Computed values

compound; functional; remark; energy of reaction with all species adsorbed separately [eV]
surface step Ni(C2H5)Cl* + H* ⟶ NiCl* + C2H6* on Ni2Al3(10-11) terminated by Al; r²SCAN+rVV10//rev-vdW-DF2; this method puts whole depositions too far uphill; 0.21